Crystal, Symmetry, Method, Remark, Result
CoGe4Pt3, "Pm, no. 6", PET-OMat-S (machine-learned potential), -, bulk modulus B 141 GPa
LiO4RbW, "P6_3, no. 173", PET-OMat-S (machine-learned potential), without LO-TO splitting, top zone-centre optical mode 902 cm^-1